compound	case	functional	remark	charge-state transition level (+/0) under the CBM [eV]	charge-state transition level (0/-) under the CBM [eV]	charge-state transition level (+/-) referenced to the VBM [eV]	charge-state transition level (+/0) referenced to the VBM [eV]	charge-state transition level (0/-) referenced to the VBM [eV]
N on O's site in amorphous InGaZnO4	at an O site originally bonded to Zn at 1.96 Å, In at 2.03 Å, In at 2.08 Å	HSE06 (relaxed in HSE06)	a learned potential made the glass; not checked against measurements, and a related check on crystals missed; one site in one model	1.42	0.17	1.60	0.98	2.23